DFT-PBE predicts that ordered CdS0.75Se0.25 (No. 38) (uniaxial strain ε = +3% along [010]) has an energy relative to the unstrained cell of 3.184 meV/atom and a uniaxial stress, positive in tension of 1.356 GPa.